Computed values

interstitial B at the coincidence interface of NiAl(110) with two sheets of graphene, most stable interstitial site, one solute atom per 1.04 nm², matched at 9:20 surface cells, rotated by 30°, graphene strained by 0.8% and -1.2% | r²SCAN+rVV10 (remark: not checked against measurements; an idealized interface, with no sites tried inside the graphene) | solute segregation energy from a bulk interstitial position in NiAl (negative for binding) -2.36 eV
interstitial F at the Σ7 (321)[-111] symmetric tilt grain boundary in CsCl-type NiAl, Γ = 1/0.92 atoms/nm² | DFT (r2SCAN) (remark: not checked against measurements) | E_seg,min (bulk interstitial reference in NiAl, negative = bound) -1.88 eV
B (interstitial) at the (110) NiAl // (0001) Ru coincidence interface, solute coverage 1 atom per 0.93 nm², 8:15 coincidence cell, 30° rotation, Ru strained -0.2% and -2.2% | DFT (r2SCAN) (remark: not checked against measurements; an idealized interface, with no sites tried inside the Ru) | E_seg,min (bulk interstitial reference in NiAl, negative = bound) -3.16 eV
interstitial H at the coincidence interface of NiAl(110) with bcc Ta(110), one solute atom per 0.70 nm², matched at 2:3 surface cells, rotated by 0°, Ta strained by 0.1% and 0.1% | DFT (r2SCAN) (remark: not checked against measurements; an idealized interface, with no sites tried inside the Ta) | E_seg,min (bulk interstitial reference in NiAl, negative = bound) -1.10 eV